Computed values

| Crystal | Space group | Case | measured | Functional | Remark | Result |
|---|---|---|---|---|---|---|
| Sn2O3 | Iba2 | - | - | r2SCAN+rVV10 | - | volume 15.1 Å³ per atom |
| monoclinic C3 Ta2 Zr1 | C2/m | - | - | GGA-PBEsol | - | formation energy -0.79 eV per atom |
| Ni9Co2O12 | C2/m | - | - | r2SCAN+U | - | volume 9.2 Å³ per atom |
| orthorhombic P2 Si1 Zn1(110) surface | Pna2_1 | - | - | r²SCAN | may be polar | surface energy 1.02 J/m² |
| PtSn3O8 | Pmn21 | (041) surface | - | r2SCAN+rVV10 | may be polar | surface energy 1.63 J/m² |
| Cs2Ba4CuZn4Si29 | I-4 | (001) surface | - | r²SCAN | - | surface energy 0.94 J/m² |
| orthorhombic Al6 As8 Mg1 Si1(110) surface | Pmn2_1 | - | - | r²SCAN | - | surface energy 0.68 J/m² |
| tetragonal Al1 As1 O4 | I4_1md | - | - | r2SCAN+rVV10 | - | density-of-states mass of the electrons 0.35 mₑ; density-of-states mass of the holes 1.40 mₑ; electrons' least distance to the next band, among the states near their edge 2.82 eV; electron mass in the lightest direction 0.33 mₑ; electron mass in the heaviest direction 0.37 mₑ; distance from the electrons' edge to the other spin's 0.00 eV |
| monoclinic In2 O7 Si2 | P2_1/c | - | - | a search for surface states (r2SCAN) | - | calculated gap at the face 3.05 eV |
| rhombohedral C1 Li1 N1 O1 | R3m | - | - | r²SCAN | - | magnetic moment 0.00 μB per atom |
| rhombohedral C1 Hf4 N1(10-17) surface | R-3m | - | - | r²SCAN | - | surface energy 2.08 J/m² |
| triclinic As2 Ga2 Hg1 In2 P6 Sn2 Zn1 | P1 | - | - | r2SCAN+rVV10 | - | magnetic moment 0.00 μB per atom |
| ThMo6S8 | R-3 | - | - | r2SCAN+rVV10 | - | formation energy -1.11 eV per atom |
| monoclinic Pt2 Re1 Ta4 | P2_1/m | - | - | r²SCAN | - | volume 16.6 Å³ per atom |
| trigonal O2 Pb1 | P-3m1 | - | O2 Pb1 (plattnerite, P42/mnm): formation enthalpy -277.4 kJ/mol (298.15 K) | r2SCAN+rVV10 | - | formation energy -0.87 eV per atom |
| PF5 | P63/mmc | - | - | r2SCAN+rVV10 | - | depth of the self-trapped hole's level 5.67 eV; hole self-trapping energy 1.92 eV |
| Sr4O3(O2) | P4/mmm | - | - | HSE | - | calculated least direct gap 3.96 eV; calculated band gap with spin-orbit coupling 3.92 eV |
| cubic Ru2 Sc1 V1 | Fm-3m | - | - | r²SCAN | - | calculated band gap 0.00 eV |
| Ca9Pt2O9 | I4/mmm | - | - | r²SCAN | - | density 5.25 g/cm³; energy above competing phases 118 meV/atom; cohesive energy 5.56 eV/atom; states at Fermi level 0.10 per eV per atom |
| tetragonal Ba3 O4 Zn1(001) surface | P4/mmm | - | - | r²SCAN | - | surface energy 0.52 J/m² |
| hexagonal Er1 Ga2 Pt3(0001) surface | P6_3/mmc | - | - | r²SCAN | - | surface energy 1.35 J/m² |
| tetragonal B1 Be2 N4 P1(102) surface | I-42m | - | - | r²SCAN | - | ionization energy 5.70 eV |
| tetragonal Ge1 Si1 Zr6(130) surface | P-4 | - | - | r²SCAN | - | surface energy 1.91 J/m² |
| cubic N24 O1 P12 Zn8 | P-43m | - | - | r²SCAN | - | magnetic moment 0.00 μB per atom |